DFT results

- bixbyite In2O3 (Ia-3), Mg on In's site next to Mo on In's site, charge +1, spin 1/2, on the In site with 6 O at a mean 2.18 Å and the In site with 6 O at a mean 2.19 Å, about C1 symmetry: PBEsol on HSE06 geometries net spin on all the In atoms 0.09 electrons, net spin on all the Mg atoms 0.00 electrons, net spin on all the Mo atoms 0.65 electrons, net spin on all the O atoms 0.26 electrons
- zinc-blende indium phosphide (F-43m), S_{P}-V_{In} pair, 0 charge state, spin-1, near-Cs symmetry: HSE06 (remark: the ground state is unsure) net spin on all the In atoms 0.07 electrons, net spin on all the P atoms 1.92 electrons, net spin on all the S atoms 0.01 electrons